Computed values

| crystal | space group | case | functional | remark | result |
|---|---|---|---|---|---|
| gaseous AlH(SMe) | - | name: hydrido(methanethiolato)aluminium | CCSD(T)//ωB97X-D3(BJ) | not checked against measurements | VIE 7.67 eV; adiabatic ionisation energy 6.91 eV; electron affinity (vertical) 1.16 eV; adiabatic electron affinity (AEA) 1.56 eV; vertical detachment energy (VDE) of the anion 1.86 eV |
| Y2MgGe2 | P4/mbm | r²SCAN geometry | r2SCAN | - | Sharvin conductance per unit area through the (001) plane 0.262 ×10¹⁵ S/m²; Sharvin conductance per unit area through the (100) plane 0.175 ×10¹⁵ S/m²; Sharvin conductance per unit area through the (110) plane 0.166 ×10¹⁵ S/m²; Sharvin conductance per unit area through the (101) plane 0.252 ×10¹⁵ S/m²; Sharvin conductance per unit area through the (111) plane 0.242 ×10¹⁵ S/m² |